Calculated properties

Task: estimate the DFT (PBEsol) result for HfZr5FeNi [Fmm2].
Answer: crystal density 8.322 g cm⁻³, ⟨dNN⟩ 2.824 Å, mean Hf–neighbor distance (4 nearest neighbors) 3.086 Å and mean Zr–neighbor distance (4 nearest neighbors) 2.808 Å